Calculated properties

r²SCAN gives Al₂CoGa in #12 (spin-unpolarized) a volumetric mass density of 5.31 g/cm^3, an E_coh per atom of 4.00 eV per atom and a N(E_F) of 0.21 per eV per atom.
r2SCAN+rVV10 gives ScVMoO7 in Pnma a volumetric mass density of 2.74 g/cm^3, a formation energy ΔE_cp relative to the most competing phases of 53 meV atom⁻¹ and an E_coh per atom of 6.20 eV per atom.
r2SCAN+rVV10 gives GeMnSb₂ in #122 a volumetric mass density of 5.24 g/cm^3, a formation energy ΔE_cp relative to the most competing phases of 179 meV atom⁻¹ and an E_coh per atom of 3.21 eV per atom.
r2SCAN+rVV10 predicts that As₂BiMg₃P in #8 has a volumetric mass density of 4.93 g/cm^3, a formation energy ΔE_cp relative to the most competing phases of 47 meV atom⁻¹ and an E_coh per atom of 3.06 eV per atom.
r²SCAN predicts that CrFeZr in #63 has a volumetric mass density of 6.99 g/cm^3, a formation energy ΔE_cp relative to the most competing phases of 110 meV atom⁻¹, an E_coh per atom of 4.60 eV per atom and a N(E_F) of 0.74 per eV per atom.
r²SCAN predicts that MgMn₂Se₃ in #193 has a volumetric mass density of 5.11 g/cm^3, a formation energy ΔE_cp relative to the most competing phases of 30 meV atom⁻¹ and an E_coh per atom of 3.71 eV per atom.
r2SCAN+U predicts that CuVF4 in P1 has a volumetric mass density of 4.20 g/cm^3, a formation energy ΔE_cp relative to the most competing phases of 53 meV atom⁻¹ and a N(E_F) of 0.16 per eV per atom.
r2SCAN+U gives Fe2GeO5 in Pbam a volumetric mass density of 4.40 g/cm^3 and a formation energy ΔE_cp relative to the most competing phases of 63 meV atom⁻¹.
r²SCAN predicts that AlB₄Ti in #71 has a volumetric mass density of 3.85 g/cm^3, an E_coh per atom of 6.04 eV per atom and a N(E_F) of 0.20 per eV per atom.
r²SCAN predicts that Pt₃SiZr in #129 has a volumetric mass density of 14.32 g/cm^3, an E_coh per atom of 6.34 eV per atom and a N(E_F) of 0.421 per eV per atom.
r²SCAN predicts that AuCoMn₄ in #131 has a volumetric mass density of 9.13 g/cm^3, a formation energy ΔE_cp relative to the most competing phases of 93 meV atom⁻¹, an E_coh per atom of 3.70 eV per atom and a N(E_F) of 0.43 per eV per atom.
GGA-PBEsol gives TiCoPd2 in P4/mmm a volumetric mass density of 9.89 g/cm^3, a formation energy ΔE_cp relative to the most competing phases of 73 meV atom⁻¹ and a N(E_F) of 0.60 per eV per atom.
r²SCAN gives Ta3Te in P21/m a volumetric mass density of 12.20 g/cm^3, a formation energy ΔE_cp relative to the most competing phases of 68 meV atom⁻¹, an E_coh per atom of 6.67 eV per atom and a N(E_F) of 0.58 per eV per atom.
r2SCAN+rVV10 predicts that NPTe in #2 has a volumetric mass density of 4.42 g/cm^3, a formation energy ΔE_cp relative to the most competing phases of 110 meV atom⁻¹, an E_coh per atom of 3.75 eV per atom and a N(E_F) of 0.05 per eV per atom.
r²SCAN gives ZrO2 in Pbca a volumetric mass density of 5.11 g/cm^3 and an E_coh per atom of 7.47 eV per atom. Experimentally, ZrO2 (baddeleyite, P21/c) has a density of 5.69 g/cm³. Experimentally, ZrO2 (monoclinic, P21/c) has a cohesive energy of 7.562 eV per atom (0 K).
r2SCAN+rVV10 predicts that BiScSnO5 in I4/mmm has a volumetric mass density of 5.98 g/cm^3, a formation energy ΔE_cp relative to the most competing phases of 197 meV atom⁻¹ and an E_coh per atom of 5.26 eV per atom.
r²SCAN gives AsCo₂Ga in #4 a volumetric mass density of 8.63 g/cm^3, a formation energy ΔE_cp relative to the most competing phases of 181 meV atom⁻¹, an E_coh per atom of 3.84 eV per atom and a N(E_F) of 0.06 per eV per atom.
r2SCAN+U predicts that rutile titanium dioxide in #136 has a volumetric mass density of 4.23 g/cm^3. Measurements on it find a density of 4.17 g/cm³ (rutile, given as specific gravity).
r2SCAN+rVV10 predicts that LaS₄V in #14 has a volumetric mass density of 3.74 g/cm^3, a formation energy ΔE_cp relative to the most competing phases of 118 meV atom⁻¹ and an E_coh per atom of 5.08 eV per atom.
r²SCAN gives KTlBiF6 in Cmmm a volumetric mass density of 6.39 g/cm^3, a formation energy ΔE_cp relative to the most competing phases of 35 meV atom⁻¹ and an E_coh per atom of 3.67 eV per atom.
r²SCAN predicts that CGa₃ in #2 has a volumetric mass density of 5.36 g/cm^3, a formation energy ΔE_cp relative to the most competing phases of 36 meV atom⁻¹, an E_coh per atom of 4.00 eV per atom and a N(E_F) of 0.19 per eV per atom.
r²SCAN predicts that Ge₄Sn₅ in #119 has a volumetric mass density of 5.53 g/cm^3, a formation energy ΔE_cp relative to the most competing phases of 36 meV atom⁻¹, an E_coh per atom of 3.50 eV per atom and a N(E_F) of 0.01 per eV per atom.
r²SCAN predicts that CoHfV₂ in #99 has a volumetric mass density of 9.63 g/cm^3, a formation energy ΔE_cp relative to the most competing phases of 52 meV atom⁻¹, an E_coh per atom of 5.26 eV per atom and a N(E_F) of 0.93 per eV per atom.
r²SCAN predicts that MoOs₆Re in #187 has a volumetric mass density of 20.73 g/cm^3, a formation energy ΔE_cp relative to the most competing phases of -3 meV atom⁻¹, an E_coh per atom of 7.81 eV per atom and a N(E_F) of 0.65 per eV per atom.